Computed values

crystal & symmetry & case & functional & result \\
\hline
Nb4ReMo & Cmmm & at 6 GPa & PBEsol & density of electronic states g(E) within roughly 0.2 eV on either side of the Fermi level 0.540 states/eV per atom \\
Hf2AuNiCu2In2 & P-4m2 & - & BLYP & density of electronic states g(E) within roughly 0.2 eV on either side of the Fermi level 0.232 states/eV per atom \\
LaScCu2Ni2 & P-3m1 & - & revTPSS & density of electronic states g(E) within roughly 0.2 eV on either side of the Fermi level 0.630 states/eV per atom \\
MoPd4 & R-3m & - & PBEsol & density of electronic states g(E) within roughly 0.2 eV on either side of the Fermi level 1.209 states/eV per atom; Voigt–Reuss–Hill shear modulus 63.82 GPa; Young's modulus (Voigt–Reuss–Hill average) 174.5 GPa; single-crystal elastic constant C11 319.9 GPa; single-crystal elastic constant C12 212.0 GPa; single-crystal elastic constant C13 129.5 GPa \\
Pt2Cu3 & R-3m & on the lattice of Co2Cu3 & HSE06 & density of electronic states g(E) within roughly 0.2 eV on either side of the Fermi level 0.272 states/eV per atom \\
AuPbBi & P3m1 & - & WC & density of electronic states g(E) within roughly 0.2 eV on either side of the Fermi level 0.441 states/eV per atom; mean Fermi velocity ⟨v_F⟩ 8.667 10⁵ m/s \\
HfCrIr2 & P2/m & - & PBEsol & density of electronic states g(E) within roughly 0.2 eV on either side of the Fermi level 0.789 states/eV per atom \\
In3LaAs2 & P-3m1 & - & LDA & density of electronic states g(E) within roughly 0.2 eV on either side of the Fermi level 0.510 states/eV per atom \\
CoPtNi3Al3 & Amm2 & +0.5% biaxial strain in the (010) plane & BEEF-vdW & density of electronic states g(E) within roughly 0.2 eV on either side of the Fermi level 0.619 states/eV per atom \\
Ti5WCo4 & P4/mmm & at 2.5 GPa & r2SCAN-L & density of electronic states g(E) within roughly 0.2 eV on either side of the Fermi level 1.028 states/eV per atom \\
Pd2AuNiSn4 & P-3m1 & - & LDA & density of electronic states g(E) within roughly 0.2 eV on either side of the Fermi level 0.437 states/eV per atom \\
SnGe3 & R3m & at 1 GPa & PBEsol & density of electronic states g(E) within roughly 0.2 eV on either side of the Fermi level 0.060 states/eV per atom \\